Computed values

According to G0W0 with spin-orbit coupling, ordered RuSe0.5S1.5 (R-3, #148) has a calculated energy band gap of 0.8 eV.

According to r²SCAN+rVV10, BeAl2Ge2As4 (R-3m, #166) has a mean atomic volume of 21 Å³ per atom.

At the r²SCAN+U level, SrAcFeReO6 (P4/mmm, #123) shows a compression modulus of 183 GPa.

According to r²SCAN, NbMoSn2 (P-1, #2) has a net spin moment of 0.0 μB per atom.

At the r²SCAN level, BaIn2ZrSe6 (C2/c, #15) shows a theoretical density of 5.07 g/cm3, an energy above the convex hull of competing phases of 95 meV per atom and a cohesion energy of 4.03 eV atom⁻¹.

According to r²SCAN+rVV10, Nb2Ni3P4 (P-62m, #189) has a theoretical density of 6.74 g/cm3, an energy above the convex hull of competing phases of 180 meV per atom, a cohesion energy of 5.34 eV atom⁻¹ and a D(E_F) of 0.17 per eV per atom.

At the r²SCAN+rVV10 level, Ga3Se4 (P2, #3) shows a formation energy of -0.6 eV atom⁻¹.

At the r²SCAN level, YRuO4 (P2/c, #13) shows a net spin moment of 0.0 μB per atom.

At the r²SCAN level, Ti2NiBe (Pmmn, #59) shows a theoretical density of 5.17 g/cm3, an energy above the convex hull of competing phases of 69 meV per atom, a cohesion energy of 4.69 eV atom⁻¹ and a D(E_F) of 0.75 per eV per atom.

At the r²SCAN level, Li2AgF6 (C2/m, #12) shows a maximum local magnetic moment of 0.40 μ_B, a net magnetization of 0.00 T and a lowest energy among non-FM spin configurations, referenced to FM of -10 meV per magnetic atom.

According to r²SCAN, SrMo2O7 (P4/mbm) has a mean atomic volume of 17 Å³ per atom.

According to r²SCAN+U, Fe23O33 (C2/m, #12) has a maximum local magnetic moment of 3.96 μ_B, a net magnetization of 0.00 T and a lowest energy among non-FM spin configurations, referenced to FM of -230 meV per magnetic atom.

According to r²SCAN, Ti3Fe5Co4Si4 (Fm-3m, #225) has a calculated energy band gap of 0.0 eV.

At the r²SCAN level, Si2BP (I-42d) shows a calculated energy band gap of 0.6 eV.

According to r²SCAN, RbN (Pmmm, #47) has a maximum local magnetic moment of 0.17 μ_B, a net magnetization of 0.00 T, a magnitude of the spin polarisation P at the Fermi energy of 0.00 % and a lowest energy among non-FM spin configurations, referenced to FM of -15 meV per magnetic atom.

According to PBEsol, Tm2Te (P63/mmc, #194) has a compression modulus of 58 GPa.

At the r²SCAN level, pyrochlore Mn2Sc2O7 (remark: with a gain too small to trust) shows a spin-spiral rotation angle per unit length of 167 ° per nm, a spin-spiral period length 2π/q of 22 angstrom and an angle away from parallel or antiparallel alignment for the spiral's nearest rotating spins of 40 degrees.

At the r²SCAN level, NaCa6Mn7Te14 (R-3, #148) shows a mean atomic volume of 28 Å³ per atom.

According to PBEsol+DMFT at 600 K with a fixed double counting, paramagnetic, NiFe2Se3 (Cmme) (double counting: fixed, kelvin: 600) has a paramagnetic DMFT band gap of 0.0 eV, a mass enhancement m*/m from DFT+DMFT of 2.25, a DMFT electronic specific heat coefficient per formula unit of 24.2 mJ/(mol K²), a local magnetic moment at long times in dynamical mean-field theory of 1.50 μ_B and an instantaneous local moment from dynamical mean-field theory of 2.34 μ_B.

At the r²SCANh level, Fr2AgInF6 (Fm-3m, #225) shows a formation energy of -2.6 eV atom⁻¹.

At the r²SCAN+rVV10 level, a (013)-oriented NaCdBi surface (Pnma, #62) shows a surface energy per unit area of 0.5 J/m².

According to r²SCAN, YNb3C3 (P4/mmm, #123) has a mean atomic volume of 14 Å³ per atom.

At the rev-vdW-DF2 level, In2Sb2Te3 (R-3m, #166) shows a mean atomic volume of 31 Å³ per atom.

According to a learned potential, on a structure that the potential relaxed and DFT didn't, Sr7Nb5O18 (P-1, #2) has a MLIP-relaxed volume (no DFT relaxation) of 13.43 Å³ per atom, a MLFF formation energy E_form of the MLFF-optimised structure without DFT re-optimisation of -3.128 eV atom⁻¹ and a ML-potential decomposition energy (negative if stable, structure relaxed by the potential and not by DFT) of 44 meV per atom.

At the HSE06+D3 level, Tl3CuTeSe (I213) shows a calculated minimum direct band gap of 0.25 eV, a calculated SOC-corrected band gap of 0.00 eV, a theoretical density of 7.50 g/cm3 and an energy above the convex hull of competing phases of 194 meV per atom.

At the the RPA on the bulk modulus (on r²SCAN's orbitals) level, ordered Ta0.5Nb0.5N (P-6m2, #187) shows a bulk modulus K calculated within the RPA of 347 GPa.

According to HSE06, Rb6Ba14P6SI14 (P-3, #147) has a calculated energy band gap of 2.2 eV.

At the r²SCAN level, CaAl4As4S (P3m1) shows a mean atomic volume of 23 Å³ per atom.

According to r²SCAN, Fe2CuGe (P63/mcm, #193) has a mean atomic volume of 12 Å³ per atom.

According to r²SCAN, MnRu4AlB2 (P-6m2, #187) has a compression modulus of 228 GPa.

At the r²SCAN+U+rVV10 level, NiW2O7 (C2/c) (remark: the magnetic order is undecided) shows a net spin moment of 0.2 μB per atom.

At the r²SCAN level, ordered Ga0.625Al0.375As (P-4, #81) shows a net spin moment of 0.0 μB per atom.